First-principles data

Formula; Space group; Case; Method; Result
CoSb2; Pnnm; -; vdW-DF-C09; near-Fermi-level density of states (DOS, window half-width ≈ 0.2 eV) 0.322 states/eV per atom
cubic InCa; Pm-3m; +2% uniaxial strain along [111]; PBEsol+D3; "near-Fermi-level density of states (DOS, window half-width ≈ 0.2 eV) 0.497 states/eV per atom; mean magnitude of the group velocity on the Fermi surface 8.795 10⁵ m/s"